Computed values

Task: estimate the PBE result for Ca2ZrTiO6 [P4mm].
Answer: formation energy -3.2 eV/atom

Task: estimate the r2SCAN+rVV10 result for Ru2Al9 [P2_1/c, monoclinic] (remark: doubtful: it includes the strain energy of another functional's geometry).
Answer: formation energy -0.4 eV/atom

Task: estimate the MACE-MPA-0 (machine-learned potential) result for Ba2SnTe4 [I4/mmm, tetragonal].
Answer: formation energy -0.9 eV/atom

Task: estimate the AM05 result for K2CuFeBr6 [P4/mmm].
Answer: formation energy -1.0 eV/atom